First-principles data

rev-vdW-DF2 run on hydroxylated (-111) surface of monoclinic HfO₂ with 2.3 terminal OH/nm², 2.3 bridging OH/nm² and 2.3 H₂O/nm², band of the bend of OH bonded to two Hf (mixed with the wag of OH2 bonded to Hf; bend of OH bonded to Hf; the lower in wavenumber of 2 such; 5 modes per cell), 1.3 nm² supercell (remark: not checked against measurements) finished: integrated IR absorption intensity per cell, polarised along the surface normal = 210 km/mol
PBEsol run on β-Si₃N₄(0001) covered with NH₂ (6.0 nm⁻²) and NH (6.0 nm⁻²), band of the bend of NH bonded to two Si (the higher in wavenumber of 2 such; one mode per cell) at the reacting site before the step N-H* + Hf(NEtMe)4 → N-Hf(NEtMe)3* + HNEtMe, 1.5 nm² supercell (remark: not checked against measurements) finished: integrated IR absorption intensity per cell, polarised along the surface normal = 11 km/mol
rev-vdW-DF2 run on (101) surface of α-cristobalite SiO₂ with 4.9 NH₂ groups per nm², band of the Hf-N stretch of N bonded to two C and Hf (mixed with the rock of CH3 bonded to C; rock of CH3 bonded to N; 2 modes per cell) at the reacting site after the step N-H* + Hf(NEtMe)4 → N-Hf(NEtMe)3* + HNEtMe, 1.6 nm² supercell (remark: not checked against measurements; one of several forms of this termination; the product may have lower forms) finished: integrated IR absorption intensity per cell, polarised along the surface normal = 5.6 km/mol
rev-vdW-DF2 run on bare p(2x2) Si(100) slab with buckled Si–Si dimers, band of the C-H stretch of CH2 bonded to C and N (mixed with the symmetric C-H stretch of CH3 bonded to N; the lower in wavenumber of 2 such; 2 modes per cell) at the reacting site after the step Hf(NEtMe)4 → Hf(NEtMe)3* + NEtMe*, 1.2 nm² supercell (remark: not checked against measurements; the product may have lower forms) finished: integrated IR absorption intensity per cell, polarised along the surface normal = 17 km/mol
r²SCAN+rVV10 run on fully passivated Ge(100)-2×1 with one OH on each dimer atom along one side of the row and one H on each along the other, band of the bend of GeH bonded to three Ge (6 modes per cell) at the reacting site after the step O-H* + HfCl4 → O-HfCl3* + HCl, 1.3 nm² supercell (remark: not checked against measurements; this method's intensities are noisy on Si and Ge, and weak ones by twofold or more; the product may have lower forms) finished: integrated IR absorption intensity per cell, polarised along the surface normal = 1.5 km/mol